Computed values

According to PBEsol, B8 Fe1 Mn1 (P2/m) has a net magnetic moment of 0.05 μB per atom.